Computed values

Os2Zr4N [Fd-3m] by DFT-r2SCAN → density 10.61 g/cm³, energy above competing phases 34 meV/atom, cohesive energy 7.14 eV/atom, states at Fermi level 0.34 per eV per atom
CuNaTe [P6_3/mmc] by r²SCAN+rVV10 → density 5.10 g/cm³, energy above competing phases 23 meV/atom, cohesive energy 3.16 eV/atom
TiSe2 [R-3m], nonmagnetic calculation by r²SCAN+rVV10 → density 5.01 g/cm³, cohesive energy 4.73 eV/atom, states at Fermi level 0.182 per eV per atom [measured: TiSe2 (P-3m1): cohesive energy = 4.49 eV per atom (heats of formation); TiSe2 (hexagonal, P-3m1): density = 5.26 g/cm³]
InAg3Cl8 [C2/m] by r²SCAN+rVV10 → density 4.15 g/cm³, energy above competing phases 27 meV/atom, cohesive energy 2.76 eV/atom, states at Fermi level 0.48 per eV per atom
KLiBi2S4 [Cmcm] by r²SCAN+rVV10 → density 5.03 g/cm³, energy above competing phases 12 meV/atom, cohesive energy 3.39 eV/atom
CsNaS [P4/nmm] by DFT-r2SCAN → density 3.44 g/cm³, energy above competing phases -41 meV/atom, cohesive energy 2.86 eV/atom
V15AlCa16O48 [P-1] by r²SCAN+U → density 4.27 g/cm³, energy above competing phases 6 meV/atom
ReNb2Hf [Fm-3m] by DFT-r2SCAN → density 13.04 g/cm³, energy above competing phases 149 meV/atom, cohesive energy 6.79 eV/atom, states at Fermi level 1.00 per eV per atom